Computed values

With r²SCAN+rVV10, we obtain for GaScBi2O6 (Cm) a crystallographic density Dx of 7.89 g/cm^3 and an atomization energy per atom of 5.06 eV per atom.

Calculations on Mn3OC2N4 (R-3m) with r2SCAN yield a crystallographic density Dx of 3.91 g/cm^3, a signed distance to the hull of all other phases (positive above) of 22 meV atom⁻¹ and an atomization energy per atom of 5.31 eV per atom.

With optB86b-vdW, we obtain for BiErLi2Te4 (R-3m) a crystallographic density Dx of 6.59 g/cm^3.

With r2SCAN, we obtain for Li2KAs (Pmmn) a crystallographic density Dx of 2.28 g/cm^3, a signed distance to the hull of all other phases (positive above) of -15 meV atom⁻¹ and an atomization energy per atom of 2.44 eV per atom.